We ran HSE06 on Rb2K4CdP2Te in R-3m and found that its calculated band gap is 1.54 eV.
We ran HSE06 on Mo₅O₁₄Cl₂ in Cm, no. 8 and found that its calculated band gap is 2.79 eV.
We ran r²SCAN on Zn₂V₂O₇ in P1̄, no. 2 and found that its calculated band gap is 3.04 eV.
When Sc₂SnO₅ in C2/c, no. 15 (spin-unpolarized) is calculated with r2SCAN+rVV10, the calculated band gap is 4.56 eV.
When Ca₄O₃ in P3̄, no. 147 is calculated with r²SCAN, the calculated band gap is 0.00 eV.
We ran r²SCAN on ScGeO2(BO3) in P21/c and found that its calculated band gap is 4.42 eV.
When BaWF₈ in P4̄2m, no. 111 is calculated with r²SCAN, the calculated band gap is 3.84 eV.
When Rh2O3 in R-3c is calculated with r2SCAN+U+rVV10, the calculated band gap is 0.99 eV. Measurements on it find a band gap of 1.4 eV (I).
We ran r²SCAN on Li₂Hf₂NbN₅ in Cmcm, no. 63 (spin-unpolarized) and found that its calculated band gap is 1.38 eV.
We ran r²SCAN on Zr₂Nb₆Fe₁₁ in P6̄m2, no. 187 and found that its calculated band gap is 0.00 eV.
When Cu₂ScGaS₄ in I4̄, no. 82 is calculated with r²SCAN, the calculated band gap is 1.52 eV.
We ran HSE06 on ZrRuO₄ in I4₁md, no. 109 and found that its calculated band gap is 1.56 eV.
When Mg₂CoO₄ in Fd3̄m, no. 227 is calculated with r²SCAN, the calculated band gap is 1.07 eV.
We ran r2SCAN+U on Sr2NiIrO6 in Fm-3m and found that its calculated band gap is 0.64 eV.
When SiN₂O₇ in P1̄, no. 2 is calculated with r2SCAN+rVV10, the calculated band gap is 1.35 eV.
We ran HSE06 on HfOS in P213 and found that its calculated band gap is 4.01 eV.
We ran DD-r2SCANH with spin-orbit coupling on Gd2S3-type Y₂O₃ in Pnma, no. 62 and found that its calculated band gap is 5.18 eV. Experiment gives Y2O3 (Ia-3) a band gap of 5.6 eV (approximate).
We ran r²SCAN on Cr2AsP in Pmmn and found that its calculated band gap is 0.00 eV.
When Ir₂OS₃ in Pnma, no. 62 is calculated with r2SCAN+rVV10, the calculated band gap is 0.80 eV.
We ran r2SCAN+rVV10 on BiAl2Se5 in P-1 and found that its calculated band gap is 1.62 eV.
We ran r2SCAN+rVV10 on HfSnMoTe6 in P3 and found that its calculated band gap is 0.00 eV.
When YMnB₂ in Pnma, no. 62 (spin-unpolarized) is calculated with r²SCAN, the calculated band gap is 0.00 eV.
When CuTe₂F in P2₁/c, no. 14 is calculated with HSE06, the calculated band gap is 0.47 eV.
When K₄Ag₃NiTe₄ in P4̄2m, no. 111 is calculated with r²SCAN, the calculated band gap is 0.68 eV.
When La12Cu5Si3BSe12S16 in P1 is calculated with HSE06, the calculated band gap is 2.39 eV.
When Sr₃Co₂O₅(OH)₂·2H₂O in C2, no. 5 is calculated with r2SCAN+U+rVV10, the calculated band gap is 1.44 eV.
When SiB₅C in C2/m, no. 12 is calculated with r²SCAN, the calculated band gap is 2.69 eV.
We ran r²SCAN on YCo₂Cu₃ in Pmma, no. 51 and found that its calculated band gap is 0.00 eV.
When Cs₂RbFe₂GaO₆ in P2₁, no. 4 is calculated with r²SCAN, the calculated band gap is 2.82 eV.
When Rh₅(BF₄)F₁₄ in P1̄, no. 2 is calculated with r²SCAN, the calculated band gap is 1.37 eV.
When BeSi₃O in P1, no. 1 is calculated with r²SCAN, the calculated band gap is 0.00 eV.
We ran HSE06 on Li14ZnSn in P4/mmm and found that its calculated band gap is 0.00 eV.